According to optB88-vdW//r²SCAN+rVV10, CF3COOH adsorbed on methylated a-SiO2 (SiOCH model) with 2.8 Si-CH3 and 1.4 OH per nm² (1.45 nm² periodic slab model) (remark: not checked against measurements; one patch of a glass that a learned potential made; the slab may have a lower form) has an adsorption energy for molecular (undissociated) adsorption, negative if favorable of -0.88 eV.
According to B2GP-PLYP-D3(BJ)//ωB97X-D3(BJ), the gas-phase dissociation PMe2(OSiMe3) → PMe(OSiMe3) + CH3 (remark: not checked against measurements) has a 0 K bond dissociation energy of 2.97 eV.